{"compound": "HfO2: the (−111) surface of monoclinic HfO2 with 1 C, 2 F and 3 H added, structure 84750e", "method": "PBEsol", "E − E_initial [eV]": -5.48}
{"compound": "SiO2: α-quartz with 3 C added, structure af207e", "method": "PBEsol", "E − E_initial [eV]": -5.91}